Simulation summary

* Hg₂Ca (P6/mmm, #191): DFT-HSE06 density of states within about 0.4 eV of the Fermi energy 0.382 states/eV per atom
* Ni₅TiSi (P4/mmm, #123): DFT (LDA) density of states within about 0.4 eV of the Fermi energy 0.385 states/eV per atom
* ScBa₂P₂ (C2/c, #15), C atom occupying a P lattice site (C_P), 1 of 12 replaced: DFT-r2SCAN density of states within about 0.4 eV of the Fermi energy 0.551 states/eV per atom
* TaZr₃S₈ (R3̄m, #166): r²SCAN+D3(BJ) density of states within about 0.4 eV of the Fermi energy 0.305 states/eV per atom
* PdPS (P2₁3, #198), neutral antisite Pd on the S sublattice (Pd_S), supercell size: 24 atoms: HISS density of states within about 0.4 eV of the Fermi energy 0.341 states/eV per atom
* Sc₅Se₄ (I4/m, #87), P atom occupying a Se lattice site (P_Se), 1 of 12 replaced: rev-vdW-DF2 density of states within about 0.4 eV of the Fermi energy 0.837 states/eV per atom
* WGe₂ (I4/mmm, #139): GAM density of states within about 0.4 eV of the Fermi energy 0.250 states/eV per atom
* SnW₂NbS₈ (P3m1, #156), neutral W monovacancy (V_W) (site 2 of 2), supercell size: 36 atoms: DFT-HSE06 density of states within about 0.4 eV of the Fermi energy 0.203 states/eV per atom
* AlYSi (I4₁md, #109): r²SCAN+D3(BJ) density of states within about 0.4 eV of the Fermi energy 0.197 states/eV per atom
* Pt₂Hf₂Se₃Te₅ (Cm, #8), Sb atom occupying a Te lattice site (Sb_Te) (site 4 of 5), 10% Sb doping: HSE12s density of states within about 0.4 eV of the Fermi energy 0.153 states/eV per atom
* Al₄Zn₃Sr₂Si (P4̄m2, #115), neutral antisite Si on the Zn sublattice (Si_Zn) (4-fold site), supercell size: 30 atoms: DFT-r2SCAN density of states within about 0.4 eV of the Fermi energy 0.284 states/eV per atom
* Cu₂SrO₃ (Cmmm, #65): DFT-r2SCAN density of states within about 0.4 eV of the Fermi energy 0.295 states/eV per atom
* Sr4In2N (I41/amd), B substituting for N, 1 in 4: DFT-PBEsol (remark: doubtful: a missing or small moment may come from starting with too little spin, or none) density of states within about 0.4 eV of the Fermi energy 0.665 states/eV per atom
* Ti₆CN₂ (P4₂/mnm, #136): HSE12s density of states within about 0.4 eV of the Fermi energy 0.376 states/eV per atom
* LaCu2GaSn (P4/nmm): SOGGA11 density of states within about 0.4 eV of the Fermi energy 0.449 states/eV per atom
* Zr3NiAuCuAl3 (P3), neutral B interstitial, 27-atom cell: MS-B86bl density of states within about 0.4 eV of the Fermi energy 0.511 states/eV per atom
* Al₉Cu₄Ni₂ (P3̄m1, #164): DFT-PBEsol density of states within about 0.4 eV of the Fermi energy 0.228 states/eV per atom
* WTa₂Zr₂C₅ (C2/m, #12): r²SCAN+SOC density of states within about 0.4 eV of the Fermi energy 0.315 states/eV per atom
* Ga₃AuHf₃ (C2/m, #12): SCAN+rVV10 density of states within about 0.4 eV of the Fermi energy 0.508 states/eV per atom
* Al₅Co₄Nb (P4/mmm, #123), neutral Nb monovacancy (V_Nb), supercell size: 40 atoms: DFT-HSE06 density of states within about 0.4 eV of the Fermi energy 0.245 states/eV per atom
* Al₂TiSr₃O₉ (P3̄m1, #164), In atom occupying an Al lattice site (In_Al), 1 of 6 replaced: DFT-HSE06 density of states within about 0.4 eV of the Fermi energy 0.433 states/eV per atom
* InAu3 (Fm-3m): OFR2 density of states within about 0.4 eV of the Fermi energy 0.285 states/eV per atom
* W (Pm3̄n, #223), In on a lattice site (In_W) (12-fold site), 1 of 32 replaced: HISS density of states within about 0.4 eV of the Fermi energy 0.352 states/eV per atom
* SrLaIr (P21/m): r²SCAN+SOC density of states within about 0.4 eV of the Fermi energy 0.548 states/eV per atom
* Zr₃S (P1, #1): MGGAC density of states within about 0.4 eV of the Fermi energy 0.703 states/eV per atom
* V₂MnB₄ (Imm2, #44): DFT-PBEsol density of states within about 0.4 eV of the Fermi energy 0.516 states/eV per atom, spin polarization near EF 21.18 %, maximum local spin moment 1.641 Bohr magnetons, mixing enthalpy with respect to Immm Mn₃B₄ and Immm V₃B₄ -10.89 meV atom⁻¹
* PdLa₂Si₃ (Fmmm, #69), Ba atom occupying a La lattice site (Ba_La) (next to 4 Pd and 8 Si), 1 of 8 replaced: HSE03 density of states within about 0.4 eV of the Fermi energy 0.392 states/eV per atom
* MoV₅Si₂ (P4̄m2, #115): DFT-HSE06 density of states within about 0.4 eV of the Fermi energy 0.805 states/eV per atom
* Zn₂NiSc₃ (P2/m, #10): vdW-DF-cx density of states within about 0.4 eV of the Fermi energy 0.766 states/eV per atom
* Ba3ZrTa2O9 (P4/mmm), neutral Ba vacancy (site 1 of 2), 30-atom cell: DFT-HSE06 density of states within about 0.4 eV of the Fermi energy 0.154 states/eV per atom
* VTi₃HfN₅ (Cm, #8), neutral O in an interstitial position (Oᵢ), supercell size: 30 atoms: HSEsol density of states within about 0.4 eV of the Fermi energy 0.249 states/eV per atom
* Ni₂BaGe (P6₃/mmc, #194): HISS density of states within about 0.4 eV of the Fermi energy 0.486 states/eV per atom